[r2SCAN + T-matrix and Boltzmann transport] C [Fd-3m, no. 227], substitutional iridium (Ir_C), q = -1, n_def = 1 × 10²⁰ cm⁻³, no scattering by free carriers (remark: this method missed its lab check on dopants that give free carriers): average phonon-defect relaxation rate 1/τ at 4 THz, mass mismatch only = 31 ns⁻¹, average phonon-defect relaxation rate 1/τ at 6 THz, mass mismatch only = 1600 ns⁻¹, average phonon-defect relaxation rate 1/τ at 8 THz, mass mismatch only = 220 ns⁻¹, average phonon-defect relaxation rate 1/τ at 12 THz, mass mismatch only = 73 ns⁻¹, average phonon-defect relaxation rate 1/τ at 16 THz, mass mismatch only = 54 ns⁻¹, average phonon-defect relaxation rate 1/τ at 24 THz, mass mismatch only = 76 ns⁻¹